First-principles data

At the DFT (r2SCAN) level, Rb2CuTaS4 in Fddd shows a static permittivity εs in the screened Coulomb potential of a point charge of 6.8.
At the r2SCAN+rVV10 level, Cs2SnAs2 in Ibam, orthorhombic shows a static permittivity εs in the screened Coulomb potential of a point charge of 9.8.
According to DFT (r2SCAN), LiCu2TaSe4 in P-42m has a static permittivity εs in the screened Coulomb potential of a point charge of 5.7.